{"compound": "(110) superlattice composed of the perovskites SrTiO3 and BaTiO3", "system": "2 and 2 cation planes in turn, stress-free, space group Pc", "method": "DD-PBE0 on r2SCAN+rVV10 geometries", "remark": "not checked against measurements", "calculated band gap [eV]": 3.6}
{"compound": "Ge-substituted ZrO2 (monoclinic, P21/c) with a Ge cation fraction of 6.25%", "system": "clamped to the polar phase's (111) plane at +2% biaxial strain, in its own lowest orientation, one quasi-random Zr30Ge2O64 cell", "method": "HSE06 on r2SCAN+rVV10 geometries", "remark": "not checked against measurements", "calculated band gap (counting any defect levels) [eV]": 5.1}
{"compound": "In-doped layered hexagonal GaN (4.17% of cation sites, layers held flat)", "system": "stress-free, one quasi-random Ga46In2N48 cell", "method": "r2SCAN meta-GGA", "remark": "the same calculation in HSE06 missed its lab check", "calculated band gap (counting any defect levels) [eV]": 1.8}
{"compound": "180° domain wall of (100) orientation in Hf0.5Zr0.5O2 in its polar orthorhombic Pca2_1 structure", "system": "with the tetragonal pattern reversed and the polar layers shifted by half a cell, cations ordered in planes that alternate along c", "method": "HSE06 on r2SCAN+rVV10 geometries", "remark": "not checked against measurements", "calculated band gap (of a single domain, on the supercell's k-mesh) [eV]": 5.6, "calculated band gap (with the walls, on the supercell's k-mesh) [eV]": 5.4, "valence band edge relative to a single domain's [eV]": 0.10, "conduction band edge relative to a single domain's [eV]": -0.13}
{"compound": "wurtzite-structure GaN with 8.33% of its cation sites occupied by La", "system": "(0001) film at +2% biaxial strain, one quasi-random Ga44La4N48 cell, lowest unconstrained path found for polarization reversal in 48 formula units", "method": "HSE06 on r2SCAN+rVV10 geometries", "calculated band gap (at the transition state) [eV]": 2.6}
{"compound": "the 180° domain wall on (100) in polar orthorhombic (Pca21) HfO2", "system": "with the tetragonal pattern reversed and the polar layers in register, strained across the polar axis by +1.5% along a and 0% along b", "method": "r2SCAN+rVV10", "remark": "not checked against measurements", "calculated band gap (of a single domain, on the supercell's k-mesh) [eV]": 5.0, "calculated band gap (with the walls, on the supercell's k-mesh) [eV]": 4.7, "valence band edge relative to a single domain's [eV]": 0.23, "conduction band edge relative to a single domain's [eV]": -0.08}
{"compound": "orthorhombic Pca2₁ Hf0.5Zr0.5O2", "system": "(001) film at +2% biaxial strain, one quasi-random Hf16Zr16O64 cell", "method": "DFT-LDA", "remark": "not checked against measurements", "calculated band gap [eV]": 4.0}
{"compound": "P21/c monoclinic phase of Hf0.5Zr0.5O2 with Y dopants at 6.25% of cation sites and charge-neutralizing O vacancies at 1.56% of sites", "system": "clamped to the polar phase's (001) plane at -2% biaxial strain, in its own lowest orientation, one quasi-random Hf15Zr15Y2O63 cell", "method": "GGA-PBEsol", "remark": "not checked against measurements", "calculated band gap (counting any defect levels) [eV]": 3.7}
{"compound": "wurtzite AlN doped with 8.33% Y on the cation sites, with the dopants aligned in continuous columns along the c axis", "system": "stress-free, Al44Y4N48 cell", "method": "HSE06 on r2SCAN+rVV10 geometries", "remark": "this method missed its lab check", "calculated band gap (counting any defect levels) [eV]": 5.2}
{"compound": "polar orthorhombic (Pca21) Hf0.5Zr0.5O2 with Ti on 6.25% of the cation sites", "system": "(001) film at +1% biaxial strain, one quasi-random Hf15Zr15Ti2O64 cell", "method": "r2SCAN meta-GGA", "remark": "not checked against measurements", "calculated band gap (counting any defect levels) [eV]": 3.4}
{"compound": "superlattice built from repeated rutile TiO2/ZrO2 (110) bilayers", "system": "2 and 2 cation planes in turn, stress-free, space group P-1", "method": "HSE06 on r2SCAN+rVV10 geometries", "remark": "not checked against measurements", "calculated band gap [eV]": 4.0}
{"compound": "wurtzite-structure Al0.83Sc0.17N with 2.08% of its cation sites occupied by La", "system": "stress-free, one quasi-random Al39Sc8LaN48 cell, lowest unconstrained path found for polarization reversal in 48 formula units", "method": "HSE06 on r2SCAN+rVV10 geometries", "calculated band gap (at the transition state) [eV]": 4.4}
{"compound": "polar orthorhombic (Pca21) Hf0.5Zr0.5O2 with Nb on 12.5% of the cation sites and compensating vacancies on 3.12% of the cation sites", "system": "stress-free, one quasi-random Zr14Hf13Nb4O64 cell, uniform polarization reversal through the tetragonal structure", "method": "HSE06 on r2SCAN+rVV10 geometries", "remark": "the tetragonal structure is no minimum here, so the path may pass by others", "calculated band gap (at the transition state) [eV]": 4.6}
{"compound": "Zr-alloyed polar Pca2₁ HfO2 with Zr on 75% of cation sites", "system": "stress-free, one quasi-random Zr24Hf8O64 cell, lowest unconstrained path found for polarization reversal in 32 formula units", "method": "HSE06 on r2SCAN+rVV10 geometries", "calculated band gap (at the transition state) [eV]": 5.9}
{"compound": "cation-deficient rocksalt ZnO with 4.17% Sc and 2.08% compensating vacancies on the cation sublattice", "system": "stress-free, one quasi-random Zn45Sc2O48 cell", "method": "r2SCAN+rVV10", "remark": "the same calculation in HSE06 missed its lab check", "calculated band gap (counting any defect levels) [eV]": 1.6}
{"compound": "anatase TiO2 with 1 Ga for Ti and 1 interstitial H in 16 formula units", "system": "lowest arrangement found, stress-free, space group P1", "method": "DFT-LDA", "remark": "not checked against measurements", "calculated band gap [eV]": 2.1}
{"compound": "(Ca, Ge) co-doped layered hexagonal GaN with 8.33% Ca and 8.33% Ge on the cation sites, layers held flat", "system": "stress-free, one quasi-random Ga40Ca4Ge4N48 cell", "method": "GGA-PBEsol", "remark": "the same calculation in HSE06 missed its lab check", "calculated band gap (counting any defect levels) [eV]": 1.1}
{"compound": "vacancy-compensated Gd-doped Pca2₁ Hf0.5Zr0.5O2, Gd on 6.25% of cation sites and vacancies on 1.56% of O sites", "system": "(111) film at 0% biaxial strain, one quasi-random Hf15Zr15Gd2O63 cell, uniform polarization reversal with the polar and spacer layers swapping roles", "method": "HSE06 on r2SCAN+rVV10 geometries", "remark": "4f levels left out", "calculated band gap (at the transition state) [eV]": 5.2}
{"compound": "polar Pca2₁ phase of ZrO2 with 6.25 cat.% In and 6.25 cat.% Ta", "system": "stress-free, one quasi-random Zr28In2Ta2O64 cell, uniform polarization reversal with the polar and spacer layers swapping roles", "method": "HSE06 on r2SCAN+rVV10 geometries", "remark": "another path to the same state is lower", "calculated band gap (at the transition state) [eV]": 5.8}
{"compound": "monoclinic P21/c phase of ZrO2 with 3.12% of the O atoms removed for charge compensation and 6.25% of the cations replaced by Sr, layer by layer, in adjacent cation planes normal to the b axis of the ferroelectric phase", "system": "stress-free, Zr30Sr2O62 cell", "method": "HSE06 on r2SCAN+rVV10 geometries", "remark": "not checked against measurements", "calculated band gap (counting any defect levels) [eV]": 5.1}
{"compound": "rock salt GaN with Ge on 18.8% of the cation sites and compensating vacancies on 6.25% of the cation sites", "system": "stress-free, one quasi-random Ga36Ge9N48 cell", "method": "HSE06 on r2SCAN+rVV10 geometries", "remark": "this method missed its lab check", "calculated band gap (counting any defect levels) [eV]": 2.2}
{"compound": "CaHfO3 in its perovskite form", "system": "(001) film at 0% biaxial strain, space group P21/m", "method": "DFT-LDA", "remark": "not checked against measurements; functionals give different space groups", "calculated band gap [eV]": 4.4}
{"compound": "wurtzite-structure GaN with 33.3% of its cation sites occupied by Gd", "system": "stress-free, one quasi-random Ga32Gd16N48 cell", "method": "HSE06 hybrid DFT", "remark": "this method missed its lab check; 4f levels left out", "calculated band gap (counting any defect levels) [eV]": 2.9}
{"compound": "zinc blende Zn0.67Mg0.33O doped with Ga on 12.5% of cation sites, charge-compensated by cation vacancies on 6.25% of cation sites", "system": "stress-free, one quasi-random Zn23Mg16Ga6O48 cell", "method": "r2SCAN+rVV10", "remark": "the same calculation in HSE06 missed its lab check", "calculated band gap (counting any defect levels) [eV]": 1.6}
{"compound": "lanthanum–aluminum co-doped tetragonal HfO2 (P42/nmc), on 3.12% and 3.12% of cation sites respectively, with 1.56% of O sites vacant as compensation", "system": "stress-free, one quasi-random Hf30LaAlO63 cell", "method": "DFT-LDA", "remark": "not checked against measurements; the tetragonal cell is distorted, and is tetragonal only on average", "calculated band gap (counting any defect levels) [eV]": 4.2}
{"compound": "rocksalt-structured ZnO with substitutional Mg at a cation fraction of 16.7%", "system": "stress-free, one quasi-random Zn40Mg8O48 cell", "method": "DFT-LDA", "remark": "the same calculation in HSE06 missed its lab check", "calculated band gap (counting any defect levels) [eV]": 1.5}
{"compound": "orthorhombic Pca2₁ ZrO2", "system": "clamped to the polar phase's (111) plane at -2% biaxial strain, in its own lowest orientation", "method": "GGA-PBEsol", "remark": "not checked against measurements", "calculated band gap [eV]": 3.9}
{"compound": "an antiparallel bilayer of PtS2 on GaS in AbbA BaC stacking", "system": "sites lettered from the bottom, anions in capitals, strained to a common lattice", "method": "HSE06 on r2SCAN+rVV10 geometries", "remark": "not checked against measurements", "calculated band gap [eV]": 2.2}
{"compound": "wurtzite GaN with Mg on 25% of the cation sites and Nb on 12.5% of the cation sites", "system": "stress-free, one quasi-random Ga30Mg12Nb6N48 cell, uniform polarization reversal through the layered hexagonal structure", "method": "HSE06 on r2SCAN+rVV10 geometries", "calculated band gap (at the transition state) [eV]": 2.0}
{"compound": "P21/c-phase Hf0.5Zr0.5O2 with 12.5% of cation sites Y, 6.25% of cation sites Ge and 3.12% of O sites vacant to compensate charge", "system": "stress-free, one quasi-random Hf13Zr13Y4Ge2O62 cell", "method": "HSE06 on r2SCAN+rVV10 geometries", "remark": "not checked against measurements", "calculated band gap (counting any defect levels) [eV]": 5.2}
{"compound": "polar orthorhombic (Pca21) HfO2 with Si on 6.25% of the cation sites", "system": "(111) film at +1% biaxial strain, one quasi-random Hf30Si2O64 cell, uniform polarization reversal through the tetragonal structure", "method": "HSE06 on r2SCAN+rVV10 geometries", "remark": "the tetragonal structure is distorted", "calculated band gap (at the transition state) [eV]": 6.1}
{"compound": "van der Waals stack of 7 MoSe2 sheets in the order AbA, BcB, CaC, AbA, BcB, CaC, AbA", "system": "sites lettered from the bottom, anions in capitals", "method": "r2SCAN+rVV10", "remark": "not checked against measurements", "calculated band gap [eV]": 1.0}